| Crystal | Space group | Functional | Result |
|---|---|---|---|
| Co<sub>2</sub>AlSi<sub>2</sub> (cobalt aluminum silicide) | P-4c2 | r²SCAN | largest atomic moment 0.55 μB; magnetisation 0.18 T; size of the spin polarisation at Fermi level 29 %; lead of parallel spins over the best other order 13 meV per magnetic atom |
| YLa<sub>2</sub>Si<sub>6</sub>N<sub>11</sub> | P4bm | r²SCAN | shear modulus 103 GPa; Young's modulus 254 GPa |